Crystal & Space group & System & Theory & Calculated maximum bandgap in the neighbourhood of the Fermi energy [eV] & Calculated gap between the highest occupied and lowest unoccupied levels [eV] \\
\hline
hafnium germanate & I4$_{1}$/a, no. 88 & Sr replacing Hf, 1 in 4 & vdW-DF & 3.962 & 0.000 \\